First-principles data

According to r2SCAN with HSE06 band edges, carbon replacing oxygen (CO) in rhombohedral Ag$_2$O$_{11}$Ta$_4$ (space group R$\bar{3}$c) (site 36f at 0.03 0.28 0.53) (remark: further charges may be stable) has a (2−/4+) defect level above the top of the valence band of 2.33 eV and a (2−/4+) defect level below the bottom of the conduction band of 1.80 eV. At the DD-RSH-CAM level, Zn on Au's site in ZnAu2F8 (space group P21/c) (remark: further charges may be stable) shows a (−/0) defect level above the top of the valence band of 3.28 eV and a (−/0) defect level below the bottom of the conduction band of 3.84 eV. According to HSE06, a tin-site vacancy (VSn) in cubic O$_2$Sn (space group Pa$\bar{3}$) (remark: further charges may be stable) has a (3+/4+) defect level above the top of the valence band of 1.14 eV, a (3+/4+) defect level below the bottom of the conduction band of 1.42 eV, a (2+/3+) defect level above the top of the valence band of 1.25 eV, a (2+/3+) defect level below the bottom of the conduction band of 1.32 eV, a (0/2+) defect level above the top of the valence band of 1.78 eV and a (0/2+) defect level below the bottom of the conduction band of 0.79 eV. According to r²SCAN, B on Be's site next to a vacancy of O in wurtzite BeO (space group P63mc) (remark: B_Be–v_O(-3) can rearrange into a lower defect; B_Be–v_O can rearrange into a lower defect) has a (3−/−) defect level above the top of the valence band of 7.29 eV. According to DD-RSH-CAM, lithium replacing zinc (LiZn) in monoclinic AsP$_3$Sn$_2$Zn$_2$ (space group C2) has a (−/0) defect level above the top of the valence band of 0.02 eV and a (−/0) defect level below the bottom of the conduction band of 1.44 eV. According to HSE06, a silver-site vacancy (VAg) in orthorhombic Ag$_2$PSe$_3$ (space group P2$_1$2$_1$2$_1$) (site 4a at 0.23 0.29 0.37) (remark: From another starting structure this defect rearranged the whole cell, so a lower form exists, its energies are upper limits, and its levels may be wrong) has a (−/0) defect level above the top of the valence band of 0.11 eV and a (−/0) defect level below the bottom of the conduction band of 1.76 eV. At the r2SCAN with HSE06 band edges level, an oxygen-site vacancy (VO) in monoclinic CuNb$_{13}$O$_{33}$ (space group C2/m) (site 4i at 0.2 0 0.53) (remark: further charges may be stable; By its imaginary polar vibration the perfect crystal would distort at 0 K, and these numbers are for the undistorted form) shows a (+/2+) defect level above the top of the valence band of 1.97 eV, a (+/2+) defect level below the bottom of the conduction band of 0.01 eV and a (0/+) defect level below the bottom of the conduction band of 0.00 eV. According to r2SCAN with HSE06 band edges, fluorine replacing oxygen (FO) in tetragonal AsOYZn (space group P4/nmm) (remark: further charges may be stable) has a (−/+) defect level above the top of the valence band of 1.78 eV and a (−/+) defect level below the bottom of the conduction band of 0.02 eV. At the r2SCAN with HSE06 band edges level, interstitial H in K3P6N11 (space group P4132) shows a (−/+) defect level above the top of the valence band of 3.01 eV and a (−/+) defect level below the bottom of the conduction band of 2.38 eV. According to HSE06, a gallium-site vacancy (VGa) in monoclinic Cu$_3$Ga$_3$Se$_2$Te$_4$ (space group C2) (site 4c at 0.21 0.99 0.47) (remark: further charges may be stable) has a (2−/−) defect level above the top of the valence band of 0.46 eV, a (2−/−) defect level below the bottom of the conduction band of 0.85 eV, a (3−/2−) defect level above the top of the valence band of 0.74 eV and a (3−/2−) defect level below the bottom of the conduction band of 0.57 eV. At the DD-RSH-CAM level, interstitial Ag in delafossite AgInO2 (space group R-3m) shows a (0/+) defect level above the top of the valence band of 2.30 eV and a (0/+) defect level below the bottom of the conduction band of 0.06 eV. According to r2SCAN with HSE06 band edges, cobalt replacing zinc (CoZn) in orthorhombic CdSSe$_4$Zn$_4$ (space group Imm2) (site 4d at 0 0.4 0.02) has a (0/+) defect level above the top of the valence band of 0.02 eV and a (0/+) defect level below the bottom of the conduction band of 2.28 eV.